Computed values

r2SCAN meta-GGA gives a B–Ge defect pair (B(Al)–Ge(Al)) in wurtzite AlN [P63mc, No. 186] (in the q = -1 charge state) a QTAIM charge of a single N atom 3.6 Å away from the defect centre of -2.24 e, a QTAIM charge of a single Al atom 3.7 Å away from the defect centre of 2.41 e, a N Bader charge averaged over 2 atoms located 3.7 Å from the center of the defect of -2.41 e, an Al Bader charge averaged over 2 atoms located 3.8 Å from the center of the defect of 2.41 e, a QTAIM charge of a single Al atom 4.0 Å away from the defect centre of 2.41 e and an Al Bader charge averaged over 2 atoms located 4.3 Å from the center of the defect of 2.41 e.

r2SCAN on r2SCAN+rVV10 geometries gives an N atom (in C8H25N4Zr; bonded to 2 C and Zr; one of 3 alike) of reacted Zr(NMe2)4 (turned into C8H25N4Zr (with H from the slab, on O)) on a-Al2O3 functionalized with OH at 7.2 groups/nm² (adsorbate coverage of 0.45 per nm²) (remark: one small patch, and a learned potential made the glass; the surface is metastable, as it has a lower form; other products may be lower) a Bader charge on N in the ground state of -1.28 e, a Bader charge on N in the core-hole state, including the charge of the hole of -1.21 e, an extra electrons in the adsorbate's Bader volumes with the core hole relative to the ground state (overestimate of charge transfer) of 0.11 and an initial-state ΔBE(N 1s) range across like atoms (max − min) of 0.18 eV.